Calculated properties

Compound  Case  Method  Remark  Quadrupole coupling C_Q of ¹⁷O [MHz]
InGaZnO4 quenched into the amorphous state at 3 K ps⁻¹  O atom (bonded to 1 In and 3 Zn; 3.36 Å from the defect) at an O vacancy holding two H (charge +2; as one H on metal and a hydroxyl; the missing O was bonded to 3 In and 1 Zn; nearest metals In at 2.1 Å, In at 2.1 Å, In at 2.6 Å, Zn at 2.7 Å and Ga at 3.2 Å)  HSE06 on r2SCAN geometries  such values missed their lab check; a learned potential made the glass  -1.82